Computed values

bixbyite indium(III) oxide, copper substituting for indium, In site symmetry S6, defect charge 0, 2 unpaired e⁻, N_def = 1e20 cm^-3 / r2SCAN + T-matrix and Boltzmann transport (remark: this method missed its lab check; leaves out scattering by the defect's spin or reorientation) / mean inverse phonon lifetime at 0.5 THz from the defect mass difference alone: 0.0031 ns⁻¹ / mean inverse phonon lifetime at 1 THz from the defect mass difference alone: 0.048 ns⁻¹ / mean inverse phonon lifetime at 1.5 THz from the defect mass difference alone: 0.24 ns⁻¹ / mean inverse phonon lifetime at 2 THz from the defect mass difference alone: 0.84 ns⁻¹ / mean inverse phonon lifetime at 3 THz from the defect mass difference alone: 8.7 ns⁻¹ / mean inverse phonon lifetime at 4 THz from the defect mass difference alone: 20 ns⁻¹